{"formula": "IGZO (ZnInGaO4)", "sg": "R3m", "case": "Ag replacing In (Ag_In)", "xc": "r2SCAN with HSE06 band edges", "zero phonon line (electron capture at charge +1) [eV]": 1.95, "relaxation energy (electron capture at charge +1) [eV]": 0.82, "mean phonon energy (electron capture at charge +1) [meV]": 59, "lower bound on the Huang Rhys factor (electron capture at charge +1)": 13.9, "classical barrier to nonradiative capture (electron capture at charge +1) [eV]": 0.39, "emission width at 300 K (electron capture at charge +1) [eV]": 0.58}
{"formula": "model SiOCH: methylated a-SiO2, 2.8 Si-CH3 nm⁻², 1.4 OH nm⁻²", "case": "reaction O-H* + CoCp2 → O-Co(C5H5)* + CpH (CoCp2 = bis(cyclopentadienyl)cobalt) at a full inhibitor layer of bis(dimethylamino)dimethylsilane (bound by SiMe2(NMe2)2 + H* → SiC4H12N* + C2H7N; 0.7 per nm²), 1.45 nm² surface unit cell, gas-phase pressure of 10 Pa", "xc": "transition-state theory on HSE06-D3(BJ)//r2SCAN+rVV10", "remark": "not checked against measurements; from a constrained structure, not a true saddle; one patch of a glass that a learned potential made; the slab may have a lower form; with estimated vibrations", "Arrhenius activation energy of the reaction from the adsorbed state (250 °C) [eV]": 1.77, "log10 of the rate constant of the reaction from the adsorbed state in s⁻¹ (250 °C)": -5.0, "log10 of the reverse rate constant in s⁻¹ (250 °C)": 7.1, "log10 of the reaction probability per collision (250 °C)": -15.7}
{"formula": "amorphous HfO2 with 6.7 OH per nm²", "case": "reaction O-H* + SiPh(OMe)3 → O-SiPh(OMe)2* + MeOH (SiPh(OMe)3 = trimethoxy(phenyl)silane), 1.19 nm² cell", "xc": "HSE06-D3(BJ)//r2SCAN+rVV10", "remark": "r2SCAN+rVV10 missed its lab check on barriers; includes a surface proton's move; one patch of a glass that a learned potential made; the saddle covers only part of the step", "activation barrier (from the adsorbed state) [eV]": 0.79}
{"formula": "H-capped Si(111) (every first-layer Si bearing a single H)", "case": "ordered monolayer of the alkene C4H8 (Si-H* + R-CH=CH2 → Si-CH2CH2R*, R = ethyl), 3.91 molecules per square nanometre, with 2 in the computational cell", "xc": "optB88-vdW on rev-vdW-DF2 geometries", "remark": "this kind of calculation missed its lab check; such changes were mostly too negative", "change in work function on coating (the step in the vacuum level, with no band bending) [eV]": -0.73}